Computed values

CuAu-ordered Ga2PAs, +0.8% (001) biaxial strain
functional: GFN1-xTB (tight binding)
energy relative to the unstrained cell: 0.838 meV/atom
mean in-plane stress, positive in tension: 0.733 GPa